## Cd7S6Se in R3m, -1% biaxial strain in the (0001) plane
PW91 results
mean electron mass: 0.11 electron masses

## HfZnCu<sub>2</sub>S<sub>4</sub> in I-4, under uniaxial strain of +2% in the [110] direction
PBEsol results
mean electron mass: 0.59 electron masses

## Sn<sub>3</sub>Si<sub>3</sub>N<sub>8</sub> in P-6
PBEsol results
mean electron mass: 0.28 electron masses

## Ge3Si3N8 in Cc
PBE results
mean electron mass: 0.37 electron masses

## Li2NbBiO6 in R3
LAK results
mean electron mass: 0.70 electron masses

## MnBr<sub>2</sub> in C2/m, +0.8% (001) biaxial strain
rVV10 results
remark: doubtful
mean electron mass: 2.00 electron masses

## Al<sub>3</sub>B<sub>5</sub>N<sub>8</sub> in Pmm2, at p = 0.5 GPa
LDA results
mean electron mass: 0.77 electron masses

## InScYN<sub>3</sub> in P3m1
r2SCAN results
mean electron mass: 0.49 electron masses

## Sn<sub>4</sub>Pt<sub>3</sub>PdTi<sub>4</sub> in P-43m
PBEsol results
mean electron mass: 1.32 electron masses

## Y2GeSiO7 in Cm
PBEsol results
mean electron mass: 0.47 electron masses

## Si<sub>2</sub>GeO<sub>6</sub> in C222
PBE results
mean electron mass: 0.54 electron masses

## ReMo<sub>2</sub>TaS<sub>8</sub> in Pmm2, -1% (010) biaxial strain
PBE+D3(BJ) results
remark: doubtful
mean electron mass: 0.59 electron masses

## NbBiBa<sub>2</sub>O<sub>6</sub> in Amm2
r2SCAN results
remark: doubtful
mean electron mass: 3.89 electron masses

## PtZrS<sub>4</sub> in C2/m
r2SCAN+rVV10 results
mean electron mass: 0.39 electron masses

## MoS<sub>2</sub>, sheet, biaxially strained in plane by +2.4%
WC+SOC results
mean electron mass: 0.37 electron masses

## MoW<sub>3</sub>Se<sub>8</sub> in Imm2, -4.5% equibiaxial strain in (010), other strain components zero
GFN1-xTB (tight binding) results
remark: doubtful
mean electron mass: 0.45 electron masses

## PbTiBa<sub>2</sub>O<sub>6</sub> in Amm2
PBEsol results
mean electron mass: 0.56 electron masses

## LiYOSe in P3m1
r2SCAN results
mean electron mass: 0.82 electron masses

## Al<sub>2</sub>YScN<sub>4</sub> in P4/mmm
PBE results
mean electron mass: 0.30 electron masses

## 3C-SiC
SCAN results
mean electron mass: 0.29 electron masses
experimental value: electron mass = 0.31 m_e (zincblende)

## SnSrLi<sub>2</sub>S<sub>4</sub> in I-42m
PBE results
remark: doubtful
mean electron mass: 0.72 electron masses

## CuLaOTe in P4/nmm, +2.25% [110]/[001] shear strain
PBE results
mean electron mass: 0.50 electron masses

## HfSi2O6 in C2
PBEsol results
mean electron mass: 0.54 electron masses

## SrPbTi2O6 in I4mm, on the lattice of BaSrTi2O6
rev-vdW-DF2 results
remark: doubtful
mean electron mass: 0.68 electron masses